First-principles data

Hf4BN2 (Cmcm) was studied in r²SCAN, where its magnitude of e²qQ/h at the N site equals 0.499 MHz and its highest zero-field quadrupole resonance frequency of the N nuclei equals 0.419 MHz.
Within r²SCAN, AlZn₂Pt₂PdHf₃ (Amm2) is found to have a magnitude of e²qQ/h at the Zn site of 6.77 MHz, a highest zero-field quadrupole resonance frequency of the Zn nuclei of 1.81 MHz, an electric field gradient Vzz at Al of 0.66 ×10²¹ V/m², an Al-site field-gradient asymmetry parameter of 0.94, a magnitude of e²qQ/h at the Al site of 2.34 MHz and a highest zero-field quadrupole resonance frequency of the Al nuclei of 0.626 MHz.
Within r²SCAN, Ni₄Ca₂GeP₃ (P4̄m2) is found to have a magnitude of e²qQ/h at the Ge site of 67.8 MHz and a highest zero-field quadrupole resonance frequency of the Ge nuclei of 11.3 MHz.
GaV₂N (R3̄m) was studied in r²SCAN, where its magnitude of e²qQ/h at the Ga site equals 61.8 MHz, its highest zero-field quadrupole resonance frequency of the Ga nuclei equals 30.9 MHz, its electric field gradient Vzz at N equals 0.11 ×10²¹ V/m², its N-site field-gradient asymmetry parameter equals 0.00, its magnitude of e²qQ/h at the N site equals 0.056 MHz and its highest zero-field quadrupole resonance frequency of the N nuclei equals 0.042 MHz.
Within r²SCAN, CuNbSi₂ (P4/nmm) is found to have a magnitude of e²qQ/h at the Cu site of 9.47 MHz and a highest zero-field quadrupole resonance frequency of the Cu nuclei of 4.73 MHz.
Within r²SCAN, Co₄LaSi₄ (I4/m) is found to have a magnitude of e²qQ/h at the Co site of 52.5 MHz, a highest zero-field quadrupole resonance frequency of the Co nuclei of 10.6 MHz, an electric field gradient Vzz at Si of 4.28 ×10²¹ V/m² and a Si-site field-gradient asymmetry parameter of 0.89.
Within r²SCAN, LiVO₈I₂ (P2₁/c) is found to have a magnitude of e²qQ/h at the V site of 5.96 MHz and a highest zero-field quadrupole resonance frequency of the V nuclei of 1.26 MHz.
CuPd₆Ba₂Ge (C2/m) was studied in r²SCAN, where its magnitude of e²qQ/h at the Cu site equals 27.1 MHz, its highest zero-field quadrupole resonance frequency of the Cu nuclei equals 13.6 MHz, its electric field gradient Vzz at Ge equals -12.9 ×10²¹ V/m², its Ge-site field-gradient asymmetry parameter equals 0.09, its magnitude of e²qQ/h at the Ge site equals 61.0 MHz and its highest zero-field quadrupole resonance frequency of the Ge nuclei equals 10.2 MHz.
Pt₂ZrScCa (I4̄m2) was studied in r²SCAN, where its magnitude of e²qQ/h at the Sc site equals 17.2 MHz, its highest zero-field quadrupole resonance frequency of the Sc nuclei equals 3.68 MHz, its electric field gradient Vzz at Zr equals 6.11 ×10²¹ V/m², its Zr-site field-gradient asymmetry parameter equals 0.00, its magnitude of e²qQ/h at the Zr site equals 26.0 MHz and its highest zero-field quadrupole resonance frequency of the Zr nuclei equals 7.80 MHz.
Within r²SCAN+U, CrRbF₆ (R3̄) is found to have a magnitude of e²qQ/h at the Cr site of 45.4 MHz, a highest zero-field quadrupole resonance frequency of the Cr nuclei of 22.7 MHz, an electric field gradient Vzz at F of 9.67 ×10²¹ V/m² and a F-site field-gradient asymmetry parameter of 0.47.
Fe₃ZrGe₂ (P6₃/mmc) was studied in r²SCAN, where its magnitude of e²qQ/h at the Ge site equals 17.5 MHz and its highest zero-field quadrupole resonance frequency of the Ge nuclei equals 2.92 MHz.
BaVO(H₂PO₄)(PO₄)·H₂O (P2₁/c) was studied in r²SCAN+U, where its magnitude of e²qQ/h at the V site equals 5.47 MHz and its highest zero-field quadrupole resonance frequency of the V nuclei equals 1.17 MHz.